CHGNet 0.3.0 (machine-learned potential) predicts that beta-Si₃N₄ (P6₃/m, No. 176) (started as P63) has an energy relative to the I4̄3d phase of -79.01 meV per atom.
PET-OMat-S (machine-learned potential) predicts that Ga (C2/c) (remark: doubtful: it relaxed to a cell whose proportions differ from the given one's by over 8%) has an energy relative to the I4̄3d phase of -17.34 meV per atom.
DFT-LDA predicts that Si3P4 (P63) (remark: doubtful: it includes the strain energy of another functional's geometry) has an energy relative to the I4̄3d phase of 38.53 meV per atom.
TPSS predicts that gamma-Ge3N4 (Fd-3m) (remark: doubtful: it includes the strain energy of another functional's geometry) has an energy relative to the I4̄3d phase of -34.29 meV per atom.
DFT-LDA predicts that beta-Sn₃N₄ (P6₃/m, No. 176) (remark: doubtful: it includes the strain energy of another functional's geometry) has an energy relative to the I4̄3d phase of -5.76 meV per atom.